## F-covered Ru(10-10) at a coverage of 17.4 F atoms/nm², starting from the clean surface, cell area 0.92 nm²
r²SCAN+rVV10 results
remark: a rebuilt layer, which a real surface needn't reach; from a provisional projection; its electronic state is in doubt; r2SCAN+rVV10's magnetism here may be an artefact
⟨ICOHP⟩ of F–Ru bonds, added F bound to 2 Ru: -2.30 eV
ICOBI bond index of the F–Ru bonds, averaged over added F with Ru coordination number 2: 0.27

## o-HfO₂ (space group Pca2₁), nitrogen-on-oxygen substitution complexed with a magnesium-on-hafnium substitution, charge +3, at a 3-fold site of O, C1 symmetry, local vibrational mode: the highest of 3
r²SCAN results
remark: its lab check passed, but had no case like this
Δω_harm (¹⁴N → ¹⁵N at the defect N): -24.0 cm^-1

## the reaction CH3CH2I* → CH2CH2I* + H* on Rh(111) precovered with 3.0 PF3 per nm², 1.01 nm² cell
RPBE//rev-vdW-DF2 results
remark: an adsorbed state may be short-lived; further bonds break past the saddle
reverse barrier height, Eb,rev, from products at infinite separation on the surface: 0.41 eV

## thermal ALD of TiSi2 on Si/Ti-terminated C54-TiSi2(131) (axes a < b < c) from TiI4, then SiH4, then H2, doses: 10 Pa for 2 s then 100 Pa for 10 s then 100 Pa for 10 s, with 5 s purges
a mean-field microkinetic model on optB88-vdW//rev-vdW-DF2 (worse than guessing on published processes) results
remark: this model missed its lab check; some by-products' volatility is assumed; saturation is unsure, as dense layers rebuild the surface
minimum ALD-window substrate temperature (50–400 °C scanned): 300 °C
ALD process window, max. temperature (50–400 °C scanned): 400 °C

## h-BN (space group P6₃/mmc), vacant boron site complexed with a magnesium-on-boron substitution, at the experimental lattice parameters, charge state -2
r²SCAN results
Bader charge of one N atom 1.3 Å from the defect center: -2.19 e
Bader charge of one N atom 1.7 Å from the defect center: -1.33 e
Bader charge of one B atom 1.8 Å from the defect center: 2.20 e
Bader charge of one B atom 2.2 Å from the defect center: 2.21 e
Bader charge on a single N atom at 2.3 Å from the defect centre, the lower of 2 distinct values there: -2.19 e
partial charge q from Bader analysis of one N atom 2.3 Å away from the defect center, the higher in signed value of 2 types there: -1.52 e

## Si, cobalt interstitial complexed with carbon at a substitutional site, spin-polarized, total moment 2 μB at charge state +1 and 1 μB at charge state 0
DD-r²SCAN results
remark: the pair isn't bound at some charges; such values missed their lab check
PL band width W(0 K) for electron capture by the +1 state: 0.21 eV

## non-crystalline In–Ga–Zn oxide with [In]:[Ga]:[Zn] = 1:2:1, H atom (neighbours Zn at 1.69 Å (which has 4 O), Ga at 1.88 Å (4 O); nearest O at 2.47 and 2.49 Å) at interstitial H (charge -1; as H on metal; nearest metals Zn at 1.7 Å, Ga at 1.9 Å, Zn at 2.4 Å, Ga at 2.5 Å and In at 3.4 Å)
HSE06 on r²SCAN geometries results
remark: such values missed their lab check, which had only other elements; a learned potential made the glass; usually not the lowest form at this charge
²H quadrupole coupling constant C_Q: -0.040 MHz
EFG asymmetry parameter η: 0.89

## interstitial O in amorphous Ga-Zn oxide (Ga:Zn = 1:2), at a site where it rests at charge 0 as a peroxide ion, with O bonded to Zn at 1.97 Å, Ga at 2.21 Å, Zn at 2.24 Å, and O bonded to Zn at 1.93 Å, Zn at 2.00 Å, Fermi level at the conduction band minimum, against ½O2
HISS results
remark: a learned potential made the glass; not checked against measurements, and a related check on crystals missed; one site in one model; includes a lasting rearrangement of the glass
energy of formation for charge state -2: -2.78 eV

## rutile SnO₂ (space group P4₂/mnm), iron-on-tin substitution, lowest-energy structure taken separately for each charge
HSE results
remark: not checked against measurements
relaxation volume for q = -1, EF at the VBM: -2.0 Å^3
relaxation volume in charge state -1 with the Fermi level at the conduction band minimum: -10.8 Å^3

## Ru₂Al₃ (space group I4/mmm), vacancy-mediated migration of copper, substitutional on the Al site, paired with V_Al
optB86b-vdW on r²SCAN geometries results
remark: not checked against measurements
solute–vacancy binding enthalpy at 0 K (positive when the pair is bound): -0.02 eV

## trigonal Te, bismuth at a substitutional site, each chemical potential set to the energy per atom of the pure element
r²SCAN+rVV10 with HSE06 band edges results
remark: an unsure finite-size correction; not checked against measurements
defect formation enthalpy with the Fermi energy at midgap: -0.01 eV
q minimizing the formation energy E_f(q) at EF = Eg/2 above the VBM: -1 e

## ScF3(100) at its sixfold site, ligand transfer F* + Hacac → acac* + HF, which hands acac to a top Sc atom (originally bonded to 6 F), 1.62 nm² cell
ωB97M-V//r²SCAN+rVV10 results
remark: not checked against measurements
ΔE_ads before reaction (negative if bound): -1.94 eV
reaction energy at infinite separation of both reactants and products: -0.98 eV
energy of the adsorbed product state with respect to the separated reactants: -1.30 eV
ΔE_des of the gaseous product: 0.32 eV

## α-Al₂O₃, fluorine-on-oxygen substitution complexed with a chlorine-on-oxygen substitution, charge +1, spin 1/2, about C1 symmetry, nucleus: Al with 5 O at 1.80 to 2.20 Å, with the most spin
r²SCAN on HSE06 geometries results
remark: this charge is never the stable one; the isotropic part lacks core polarization
²⁷Al isotropic hyperfine coupling constant: 628 MHz
²⁷Al dipolar hyperfine coupling b (A∥ = a_iso + 2b): 25.8 MHz

## gaseous InMe(iBu), name: isobutyl(methyl)indium
G0W0@ωB97X-D3(BJ)//ωB97X-D3(BJ) results
remark: not checked against measurements
ionization energy of occupied level 13, counted from the highest, degenerate levels grouped: 18.4 eV
ionization energy of occupied level 14, counted from the highest, degenerate levels grouped: 21.4 eV
ionization energy of occupied level 15, counted from the highest, degenerate levels grouped: 22.3 eV
ionization energy of occupied level 16, counted from the highest, degenerate levels grouped: 23.8 eV
ionization energy of occupied level 17, counted from the highest, degenerate levels grouped: 25.2 eV

## ordered GeSe₀.₇₅S₀.₂₅ (space group P-1), antimony-on-germanium substitution, chemically ordered alloy, 2i position bonded to 1 sulfur and 2 selenium atoms at 2.53 Å on average, referenced to the pure elemental phases
rev-vdW-DF2 with HSE06 band edges results
remark: not checked against measurements
defect formation enthalpy with the Fermi energy at midgap: 0.58 eV
q minimizing the formation energy E_f(q) at EF = Eg/2 above the VBM: 1 e

## (101) surface of α-cristobalite SiO₂ with 4.9 Q³ silanols per nm², reaction O-SiH3* + Me2NNH2 → O-SiH2(NHNMe2)* + H2 (co-reactant's ligand exchange; following O-H* + SiH3(NiPr2) → O-SiH3* + HNiPr2; the grafted Si is bonded to one O of the surface), simulation cell of area 1.63 nm²
transition-state theory on rev-vdW-DF2//r²SCAN+rVV10 results
remark: r2SCAN+rVV10 missed its lab check on barriers
log10 reaction rate (s⁻¹ per free site, from the gas, 1 Torr, 100 °C): -7.4
log10 reaction rate (s⁻¹ per free site, from the gas, 1 Torr, 200 °C): -6.0
log10 reaction rate (s⁻¹ per free site, from the gas, 1 Torr, 300 °C): -5.1
log10 reaction rate (s⁻¹ per free site, from the gas, 1 Torr, 400 °C): -4.5
lg(k/s⁻¹) for passage over the barrier from the adsorbed state at 100 °C: -6.3
lg(k/s⁻¹) for passage over the barrier from the adsorbed state at 200 °C: -2.6

## additional zinc atom in the amorphous Zr₂Al₂O₇ matrix, for q = 0, averaged over cells with only the lowest-energy site of each counted
DD-PBE0 on r²SCAN geometries results
remark: not checked against measurements; a learned potential made the glass; charge or spin leaves the guest in some cells
solution energy relative to a free Zn atom: 1.04 eV

## Cu(acac)2-based thermal ALD of copper on copper (111) with HCOOH as the reactant gas, doses: 10 Pa for 2 s then 100 Pa for 10 s, with 5 s purges, acac: acetylacetonate
a mean-field microkinetic model on r²SCAN+rVV10//rev-vdW-DF2 (worse than guessing on published processes) results
remark: this model missed its lab check; the precursor already loosens a ligand as it lands; the model has no sink for the precursor's carbon, so any that stays limits growth; self-limited growth, with solid C favoured; the cycles swing, perhaps falsely, and their mean is taken
net per-cycle Cu growth at 400 °C: 1.5 atoms/nm²

## amorphous form of Ga₂O₃, O atom (bonded to 3 Ga at 1.87 to 1.90 Å), non-defective cell, melt-quench realization 5
LAK on r²SCAN geometries results
remark: such values missed their lab check; a learned potential made the glass
C_Q(¹⁷O): 5.80 MHz

## F-modified W(110) (3.5 F nm⁻² added to the bare surface), recoil ejection of WF from the surface, 11.69 eV outward recoil normal to the surface applied to all of WF including shared ligands, one trajectory, 10 W-W and 1 F-W bonds to the surface, W 1.57 Å below the highest atom, A = 0.85 nm², T = 0 K
r²SCAN molecular dynamics results
peak force opposing WF ejection: 5.03 eV/Å
WF height relative to its initial position at maximum force: 1.79 Å
ejection angle from the surface normal as the WF clears the surface: 18 degrees
in-plane translational energy of WF on leaving the surface: 0.05 eV
rotation-vibration kinetic energy of the WF fragment as it breaks free of the surface: 0.29 eV
kinetic energy Ek of the slab as the WF comes free of the surface: 0.75 eV

## CuCl(s) (space group F-43m), etch reaction CuCl(s) + CH3CN(g) → CuCl(CH3CN)(g)
rev-vdW-DF2//r²SCAN+rVV10 results
remark: only r2SCAN+rVV10 has a lab check's verdict
overall energy of reaction per atom etched: 0.23 eV

## yttrium aluminum garnet (Y₃Al₅O₁₂), lithium interstitial, under the most favourable growth conditions for the dopant, Δμ_Li = -0.6 eV relative to the elemental phase
r²SCAN with HSE06 band edges results
remark: a lower state may be missing; not checked against measurements
defect formation energy at the valence band maximum (q = +1): -2.55 eV
defect formation enthalpy with the Fermi energy at midgap: 0.58 eV

## beta-Si₃N₄ (space group P6₃/m), germanium-on-silicon substitution complexed with a boron-on-silicon substitution, lowest-energy structure taken separately for each charge
DD-r²SCAN results
remark: not checked against measurements
Ω_rel at q = 0: -2.5 Å^3

## zinc-blende InP (space group F-43m), interstitial Ni, in the lowest form on its migration path
GGA-PBEsol results
remark: the same calculation in r2SCAN missed its lab check
lowest principal elastic dipole moment at charge 0 (positive sign: defect expands the lattice): 0.0 eV
intermediate principal elastic dipole component, charge 0 (sign convention: positive = expansive): 0.0 eV
largest principal value of the elastic dipole tensor in charge state 0 (positive for lattice expansion): 4.5 eV

## amorphous In-Ga oxide (In:Ga = 1:2), O atom (bonded to 1 In and 2 Ga; 2.59 Å from the defect) at interstitial H (charge -1; as H on metal; nearest metals Ga at 1.7 Å, Ga at 1.9 Å, In at 3.3 Å, Ga at 3.4 Å and Ga at 3.4 Å)
HSE06 on r²SCAN geometries results
remark: such values missed their lab check; a learned potential made the glass; usually not the lowest form at this charge
C_Q(¹⁷O): 5.43 MHz

## amorphous oxide of In and Ga in the atomic ratio 1:1, O atom (bonded to 1 In and 2 Ga at 1.86 to 2.17 Å), non-defective cell, melt-quench realization 5
LAK on r²SCAN geometries results
remark: such values missed their lab check; a learned potential made the glass
C_Q(¹⁷O): 4.17 MHz

## adsorbate-free Ge(100) with buckled Ge-Ge dimers in a p(2×2) arrangement, surface Ge atom (bonded to 3 Ge, and to O of the adsorbate; 0.6 Å below the adsorbate-free surface's top heavy atom) beside intact adsorbed acetone, adsorbed at an areal density of 0.78/nm²
r²SCAN+rVV10 results
d_min(Ge–Ge): 2.45 Å
largest bond length d(Ge–Ge): 2.46 Å
Ge(surface)-O(adsorbate) bond distance: 1.85 Å

## amorphous oxide of In and Ga in the atomic ratio 2:1, Ga atom (bonded to 4 O at 1.81 to 1.92 Å), non-defective cell, melt-quench realization 3
r²SCAN with semicore states results
remark: such values missed their lab check; a learned potential made the glass
nuclear quadrupole coupling constant C_Q of ⁷¹Ga: 19.5 MHz

## a bilayer of ZrSSe (S-Zr-Se from the bottom) on PtSe2 in AbC AcB stacking, sites lettered from the bottom, anions in capitals, strained to a common lattice
r²SCAN+rVV10 results
remark: not checked against measurements
interlayer gap Δz between the interfacial atomic planes: 3.117 Å
potential step (top vacuum minus bottom vacuum): 51.9 mV
frequency of the shearing vibration between rigid layers: 12.3 cm^-1
layer-breathing mode (LBM) frequency for rigid layers: 27.7 cm^-1
areal density of electrons transferred from the bottom to the top layer: -2.63 ×10¹² cm⁻²

## step AlH₃Br* + ZrBr₃* → ZrHBr₃* + AlH₂Br* on ZrAl₃(110) (D0_23 structure, Al-terminated)
harmonic transition-state theory on optB88-vdW//rev-vdW-DF2 results
remark: the same calculation in rev-vdW-DF2 missed its lab check on barriers
log10(kf/s⁻¹) at 200 °C, per site at unit coverages: 12.0
log10(kf/s⁻¹) at 300 °C, per site at unit coverages: 12.2
log10(kf/s⁻¹) at 400 °C, per site at unit coverages: 12.4
log10 of the reverse rate coefficient in s⁻¹ per surface site at 300 °C, for unit coverages of the reacting species: 5.6

## an intermediate of the gas-phase oxidative addition Mo(CH2CHCHCH2)2 + H2 → MoH2(CH2CHCHCH2)2, triplet, with both the old and the new bonds
ωB97X-D3(BJ) results
interatomic distance for the H–H bond that undergoes cleavage: 0.81 Å
Mayer BO for the H-H bond that undergoes cleavage: 0.73
internuclear distance R(Mo–H) for the shorter bond formed on going from reactants to products: 1.95 Å
Mo–H bond order (Mayer) for the shorter of the bonds formed in the reaction: 0.22
Mo–H bond length (longer bond formed by the reaction): 1.96 Å
Mayer BO of the longer Mo-H bond created by the reaction: 0.24

## A-La₂O₃, titanium-on-lanthanum substitution, net charge +2, electron spin 1/2, roughly Cs local symmetry
r²SCAN on HSE06 geometries results
summed spin population Σρ(La): -0.01 electrons
summed spin population Σρ(O): 1.02 electrons
summed spin population Σρ(Ti): -0.01 electrons